Simulation summary

Within PET-MAD-S 1.6 (machine-learned potential), AlHgCdCuS4 [No. 82] is found to have a shear modulus (VRH average) of 23.02 GPa, a modulus of elasticity (Hill average) of 62.11 GPa, a stiffness matrix element C11 of 87.35 GPa, a stiffness matrix element C12 of 60.41 GPa, a stiffness matrix element C13 of 59.71 GPa and a stiffness matrix element C33 of 83.17 GPa.
Ge$_4$Bi$_3$InTe$_{10}$ [Pm] was studied in rVV10, where its density of electronic states g(E) within roughly 0.4 eV on either side of the Fermi level equals 0.263 states/eV per atom.
A Sb atom occupying a Hg lattice site (Sb$_{\mathrm{Hg}}$) (next to 4 Te) in CdHg$_2$STe$_2$ [Imm2] (1 of 10 replaced) was studied in DFT (r2SCAN), where its energy of substitution equals 1.72 eV.
Within DFT (r2SCAN), a neutral Y monovacancy (V$_{\mathrm{Y}}$) in Y$_2$ZrZn$_3$ [P$\bar{3}$m1] (supercell size: 36 atoms) is found to have a density of electronic states g(E) within roughly 0.4 eV on either side of the Fermi level of 0.882 states/eV per atom.
A 2D form of CuSO$_4$ [P2$_1$/m] (3-layer) was studied in HLE17 (remark: not the ground state), where its ionization energy equals 9.87 eV.
A Cl atom occupying a P lattice site (Cl$_{\mathrm{P}}$) in wurtzite BP (1 of 36 replaced) was studied in r2SCAN+D3(BJ)-ATM, where its energy of substitution equals 4.94 eV.
Within WC+SOC, a film with its surfaces parallel to the (100) planes of Ti$_3$GaAl$_2$ (~8 Å thick ({112} of the parent tetragonal lattice)) is found to have a calculated band gap E$_g$ of 0.00 eV.
Te [P3121] was studied in MS0, where its calculated highest occupied to lowest unoccupied eigenvalue gap equals 0.156 eV.